First-principles data

CoAgGe (#11) was studied in r2SCAN, where its formation energy from the elements equals -0.02 eV atom⁻¹.

Within r2SCAN, K4Mg2OsTaO6F6 (#123) is found to have a crystallographic density D_x of 5.24 g/cm^3, an energy relative to competing phases of 20 meV/atom and a cohesive energy E_c of 5.13 eV atom⁻¹.